DFT results

1. Bi2MgO6 (P42/mnm): DFT-r2SCAN density 7.81 g cm⁻³, cohesive energy per atom 3.98 eV atom⁻¹